FeIrPtNi (P2/m) by DFT (r2SCAN) (remark: not the ground state) -> electronic density of states near the Fermi level (within about 0.2 eV) 0.661 states/eV per atom, Fermi velocity averaged over the Fermi surface 4.275 10⁵ m/s, spin polarization near the Fermi level -40.41 %, maximum local spin moment 3.230 μB
monoclinic Pt$_{2}$SSe$_{2}$Te (#6), -2.4% biaxial strain in the (100) plane by PBE+D3(BJ) -> first-shell Pt bond distance (max.) 2.660 Å, perpendicular strain ε$_{⊥}$ along the (100) normal 3.905 %
gamma-iron by DFT-PBE (remark: not the ground state) -> elastic Debye temperature θ$_{D}$ 603.3 K [experiment: Fe (phase not stated): Debye temperature 453 K (32 to 95 K, calorimetric, heat capacity Debye fit)]
hP12-tungsten diboride (#194), -0.8% biaxial strain in the (10-10) plane by DFT-PBEsol -> electronic density of states near the Fermi level (within about 0.4 eV) 0.265 states/eV per atom
orthorhombic Pt$_{2}$GeSi (#31), +2.4% shear strain between [001] and [100] by DFT (LDA) -> electronic density of states near the Fermi level (within about 0.2 eV) 0.240 states/eV per atom
trigonal VAsCl (#156), +1% biaxial strain in the (0001) plane by PBE+D3(BJ) -> cell parameter a 3.213 Å, c 17.70 Å, density ρ 5.079 g/cm^3, mean NN distance 2.426 Å, shortest V nearest-neighbour distance 2.390 Å, first-shell V bond distance (max.) 2.508 Å
wurtzite beryllium telluride by SCAN -> calculated smallest valence-to-conduction band gap at the same k-point 3.077 eV [experiment: BeTe (zinc blende, F-43m): smallest direct gap 4.1 eV (300 K, optical reflection)]
monoclinic LaLuY$_{2}$O$_{6}$ (#6), -3% uniaxial strain along [010] by DFT (r2SCAN) -> ΔE vs. the undeformed cell 3.451 meV per atom, uniaxial stress (+ tensile, − compressive) -2.797 GPa
trigonal Hg$_{3}$S$_{2}$Te (#156) by DFT (LDA) -> arithmetic mean of the Voigt and Reuss shear moduli 13.73 GPa, aggregate Young's modulus Y (VRH) 38.69 GPa, elastic stiffness constant C$_{33}$ 94.12 GPa, elastic stiffness constant C$_{44}$ 9.76 GPa, v$_{t}$ (polycrystal) 1.293 km/s, elastic Debye temperature θ$_{D}$ 145.9 K
trigonal Pb$_{2}$Si$_{6}$C$_{7}$Ge (#156) by MACE-MPA-0 (machine-learned potential) (remark: without LO-TO splitting) -> highest-frequency Γ mode without LO–TO splitting 836 cm^-1
hexagonal Ru$_{2}$GeO (#187) by DFT-PBEsol -> electronic density of states near the Fermi level (within about 0.2 eV) 1.039 states/eV per atom
trigonal In$_{2}$GaAlN$_{4}$ (#156) by PET-MAD-S 1.6 (machine-learned potential) -> ΔE$_{f}$ -0.5 eV atom⁻¹
wurtzite aluminum nitride (#186), at 3 GPa by DFT-PBEsol -> effective mass of electrons 0.30 m0
CaCeCuO4 (Aem2) by DFT (LDA) -> atomic volume 12 Å³/atom
hexagonal MoSb (#194) by RPBE -> electronic density of states near the Fermi level (within about 0.2 eV) 0.614 states/eV per atom
orthorhombic HfZrTi$_{2}$O$_{8}$ (#35), +1% uniaxial strain along [100] by PET-MAD-S 1.6 (machine-learned potential) -> ΔE vs. the undeformed cell 1.398 meV per atom, uniaxial stress (+ tensile, − compressive) 3.836 GPa
tetragonal La$_{2}$AsN (#123) by DFT-PBEsol -> calculated bandgap 0.0 eV
rhombohedral Zn$_{5}$S$_{3}$SeTe (#160) by MACE-MPA-0 (machine-learned potential) -> arithmetic mean of the Voigt and Reuss shear moduli 24.30 GPa, aggregate Young's modulus Y (VRH) 63.83 GPa, elastic stiffness constant C$_{11}$ 90.00 GPa, elastic stiffness constant C$_{12}$ 42.03 GPa, elastic stiffness constant C$_{13}$ 33.82 GPa, elastic stiffness constant C$_{33}$ 114.5 GPa
orthorhombic HfZr$_{3}$O$_{8}$ (#25), +2.4% biaxial strain in the (100) plane, other dimensions held by PET-OMat-S (machine-learned potential) -> ΔE vs. the undeformed cell 13.52 meV per atom, mean in-plane stress (negative in compression) 7.176 GPa
monoclinic CoPtNi$_{2}$Si$_{4}$ (#6), -1% biaxial strain in the (010) plane by GFN1-xTB (tight binding) (remark: doubtful: it relaxed to a cell whose proportions differ from the given one's by over 8%) -> ΔE vs. the undeformed cell 1.161 meV per atom, mean in-plane stress (negative in compression) -1.410 GPa
tetragonal BaSnO$_{2}$ (#99), -2.25% biaxial strain in the (001) plane by DFT (r2SCAN) -> atomic volume 19 Å³/atom
MnAs (P63/mmc) by DFT (LDA) -> electronic density of states near the Fermi level (within about 0.2 eV) 0.843 states/eV per atom, Fermi velocity averaged over the Fermi surface 3.157 10⁵ m/s, spin polarization near the Fermi level -21.42 %, maximum local spin moment 2.212 μB [experiment: ordered moment 3.4 μB (NiAs type, for Mn)]
orthorhombic Ag$_{4}$Cu$_{3}$Al (#25), +1% biaxial strain in the (100) plane by EAM (force field) -> ΔE vs. the undeformed cell 1.613 meV per atom, mean in-plane stress (negative in compression) 1.685 GPa
monoclinic W$_{2}$Se$_{3}$S (#8), +2.4% biaxial strain in the (001) plane by PET-OMAD-S+D3(BJ) (machine-learned potential) -> ΔE vs. the undeformed cell 17.16 meV per atom, mean in-plane stress (negative in compression) 6.026 GPa
trigonal TiWCN (#143), at 5 GPa by DFT-PBE -> electronic density of states near the Fermi level (within about 0.4 eV) 0.350 states/eV per atom
rhombohedral Ni$_{2}$Ti$_{2}$P$_{3}$F$_{3}$ (#146) by DFT-PBEsol (remark: doubtful: it includes the strain energy of another functional's geometry) -> ΔE$_{f}$ -1.3 eV atom⁻¹
WSnTe4 (P3m1) by DFT (LDA) -> electronic density of states near the Fermi level (within about 0.2 eV) 0.526 states/eV per atom
tetragonal YScInN$_{3}$ (#107), -2% biaxial strain in the (100) plane by GLLB-SC (remark: doubtful) -> effective mass of electrons 0.40 m0
Ca2TeSe (P4mm), P4mm order with 50% unlike pairs by MACE-MPA-0 (machine-learned potential) -> atomic volume 30 Å³/atom
cubic cesium thallium trichloride (CsTlCl$_{3}$) (#225), -1% uniaxial strain along [110] by DFT-PBEsol -> calculated bandgap 0.7 eV [experiment: unstrained CsTlCl3 (perovskite): optical gap 2.5 eV (approximate)]
orthorhombic Ag$_{3}$Cu$_{3}$Sn$_{2}$ (#25) by PET-MAD-S 1.6 (machine-learned potential) (remark: without LO-TO splitting) -> highest-frequency Γ mode without LO–TO splitting 184 cm^-1
SnS2 (Fd-3m), -0.8% uniaxial strain along [111] by PBE0@PBE -> calculated bandgap 2.6 eV [experiment: unstrained SnS2 (hexagonal, P-3m1): band gap 2.3 eV]